Formula; Space group; Method; Result
Au2AlBi; R-3m, No. 166; r²SCAN; maximum ρλ over the transport axes 11.1 ×10⁻¹⁶ Ω m²
Pt2SbS4; I41/a, No. 88; r²SCAN; maximum ρλ over the transport axes 116 ×10⁻¹⁶ Ω m²
BaYTe2; R3m; r²SCAN+rVV10; maximum ρλ over the transport axes 41.5 ×10⁻¹⁶ Ω m²
Pt2PTe2; P63/mmc, No. 194; r²SCAN+rVV10; maximum ρλ over the transport axes 16.1 ×10⁻¹⁶ Ω m²
Pd12Au6Sb; R-3, No. 148; r²SCAN; maximum ρλ over the transport axes 16.6 ×10⁻¹⁶ Ω m²
Sr2PdAu4Ga3; P-4m2, No. 115; r²SCAN; maximum ρλ over the transport axes 22.9 ×10⁻¹⁶ Ω m²
Cr2AgAu9; P4/mmm, No. 123; r²SCAN; "maximum ρλ over the transport axes 16.4 ×10⁻¹⁶ Ω m²; spin polarization of the current -12 %"
BaCa2Pd2; C2/m; r²SCAN; maximum ρλ over the transport axes 31.3 ×10⁻¹⁶ Ω m²